| compound | symmetry | functional | G [GPa] | Young's modulus [GPa] | Poisson coefficient | mass density [g cm⁻³] | bulk modulus [GPa] | universal anisotropic index |
|---|---|---|---|---|---|---|---|---|
| Ti6Bi2As | P-62m | r2SCAN meta-GGA | 45.6 | 121 | 0.32 | 7.71 | 114 | 0.26 |